DFT (r2SCAN) predicts that CdSnP₂ chalcopyrite has a hole effective mass in the heaviest direction of 0.46 m_0, a separation ΔE between the top valence band and the next lower band at the hole band edge of 0.11 eV, a minimum energy separation to the next conduction band for states near the CBM of 0.92 eV, a smallest energy separation to the next band among states near the valence band maximum of 0.05 eV and a heavier-carrier mean m* of 0.40 m_0.